Calculated properties

formula	space group	functional	remark	result
Nb4Rh4Bi3Sb	P-43m	MACE-MPA-0 (machine-learned potential)	-	volume per atom 21.0 A^3/atom
Ba3CaS4	P4/mmm	PBEsol	-	total (electronic + ionic) dielectric constant 32.1
Co2Al2Ge	P-3m1	PBEsol	-	intrinsic resistivity at 300 K 10.7 μΩ·cm
Ba2N2H	C2/c	SevenNet-0 (machine-learned potential)	without LO-TO splitting	maximum zone-center phonon frequency (no LO-TO splitting) 1329 1/cm